Calculated properties

compound; case; theory; shortest bond from adsorbate Rh to surface Rh [Å]; shortest bond from adsorbate C to surface Rh [Å]; shortest bond from adsorbate O to surface Rh [Å]; longest C-C bond length within the adsorbate [Å]; longest Rh-O bond length within the adsorbate [Å]; longest C-O bond length within the adsorbate [Å]
Rh(CH3C(O)CHC(CH2)O)(acac)2 adsorbed on Rh(111); acac: acetylacetonate; rev-vdW-DF2; 2.53; 2.13; 2.04; 1.52; 2.08; 1.38